VHfS3Se (space group P3m1) by rVV10+SOC → computed band gap 0.00 eV